gas-phase oxidative addition TaHCp2 + H2O → TaH2Cp2(OH) by r2SCAN-D4//ωB97X-D3(BJ) (remark: the same calculation in ωB97M-V missed its lab check on transition metals' reaction enthalpies; strong spin-orbit coupling is left out; the path may end in a higher isomer of the product) => heat of reaction ΔH at 298 K -134.6 kJ mol⁻¹
the gas-phase protolysis SiH(N(CH3)2)3 + HCl → SiHCl(N(CH3)2)2 + HN(CH3)2 by r2SCAN-D4//ωB97X-D3(BJ) => heat of reaction ΔH at 298 K -44.7 kJ mol⁻¹
homogeneous gas-phase conversion of NbBr$_{5}$ to Nb(N(CH$_{3}$)$_{2}$)Br$_{4}$ by ligand exchange with Al(N(CH$_{3}$)$_{2}$)3 releasing Al(N(CH$_{3}$)$_{2}$)2Br by PW6B95-D3(BJ)//ωB97X-D3(BJ) (remark: not checked against measurements) => heat of reaction ΔH at 298 K -83.2 kJ mol⁻¹
vapor-phase reaction of the amidinate Rh(Me-amd)(CO) with PH$_{3}$ yielding RhH(Me-amd)(PH$_{2}$)(CO), Me-amd: N,N'-dimethylacetamidinate by PW6B95-D3(BJ)//ωB97X-D3(BJ) (remark: the same calculation in ωB97M-V missed its lab check on transition metals' reaction enthalpies; the bond is only partly broken in the product) => heat of reaction ΔH at 298 K -121.0 kJ mol⁻¹
protonolysis reaction Ta(CH$_{3}$)$_{2}$Cl$_{2}$I(g) + HI(g) → Ta(CH$_{3}$)Cl$_{2}$I$_{2}$(g) + CH$_{4}$(g) by CCSD(T)//ωB97X-D3(BJ) (remark: the same calculation in ωB97M-V missed its lab check on transition metals' reaction enthalpies) => heat of reaction ΔH at 298 K -129.1 kJ mol⁻¹
gas-phase abstraction MoH2(EtCp)2 + OH → MoH2(cyclo[C(CHCH3)CHCHCHCH])(EtCp) + H2O by r2SCAN-D4//ωB97X-D3(BJ) (remark: the same calculation in ωB97M-V missed its lab check on transition metals' reaction enthalpies) => heat of reaction ΔH at 298 K -132.1 kJ mol⁻¹
gas-phase formation of Ti(C$_{2}$H$_{5}$)(CH$_{3}$)Cl$_{2}$ and Zn(C$_{2}$H$_{5}$)Cl from Ti(CH$_{3}$)Cl$_{3}$ and Zn(C$_{2}$H$_{5}$)$_{2}$ via ligand exchange by ωB97M-V//ωB97X-D3(BJ) (remark: not checked against measurements) => heat of reaction ΔH at 298 K -0.2 kJ mol⁻¹, Δ$_{r}$G(100 °C, 1 bar) -4.1 kJ mol⁻¹, Δ$_{r}$G(200 °C, 1 bar) -5.0 kJ mol⁻¹, Δ$_{r}$G(300 °C, 1 bar) -5.9 kJ mol⁻¹, Δ$_{r}$G(400 °C, 1 bar) -6.8 kJ mol⁻¹
gas-phase conversion of RhCl3 to Rh(SiCl3)Cl2 via silylation by Si2Cl6 with release of SiCl4 by PBE0-D3(BJ)//ωB97X-D3(BJ) (remark: not checked against measurements; a ground state's spin is unsure) => heat of reaction ΔH at 298 K -166.9 kJ mol⁻¹
bimolecular oxidative-addition reaction between Ir(CH$_{2}$CHCH$_{2}$)(CO)$_{2}$(g) and HI(g) producing IrH(CH$_{2}$CHCH$_{2}$)I(CO)$_{2}$(g) by PW6B95-D3(BJ)//ωB97X-D3(BJ) (remark: the same calculation in ωB97M-V missed its lab check on transition metals' reaction enthalpies; the path may end in a higher isomer of the product) => heat of reaction ΔH at 298 K -103.8 kJ mol⁻¹
bimolecular oxidative-addition reaction between Rh(CH$_{2}$CHCH$_{2}$)(CO)$_{2}$(g) and N$_{2}$H$_{4}$(g) producing Rh(CH$_{2}$CHCH$_{2}$)(NH$_{2}$)$_{2}$(CO)$_{2}$(g) by PBE0-D3(BJ)//ωB97X-D3(BJ) (remark: the same calculation in ωB97M-V missed its lab check on transition metals' reaction enthalpies; a species has a lower, rearranged form) => heat of reaction ΔH at 298 K 46.3 kJ mol⁻¹
gas-phase abstraction Nb((CH3)3CN)(N(CH3)2)3 + CH3 → Nb((CH3)3CN)(CH3NCH2)(N(CH3)2)2 + CH4 by r2SCAN-D4//ωB97X-D3(BJ) (remark: the same calculation in ωB97M-V missed its lab check on transition metals' reaction enthalpies) => heat of reaction ΔH at 298 K -67.5 kJ mol⁻¹
gas-phase oxidative addition of SiH$_{2}$Cl$_{2}$ to the N,N'-dimethylacetamidinate complex Rh(Me-amd)(CO), forming Rh(Me-amd)(SiH$_{2}$Cl)Cl(CO), Me-amd: N,N'-dimethylacetamidinate by PW6B95-D3(BJ)//ωB97X-D3(BJ) (remark: the same calculation in ωB97M-V missed its lab check on transition metals' reaction enthalpies) => heat of reaction ΔH at 298 K -135.9 kJ mol⁻¹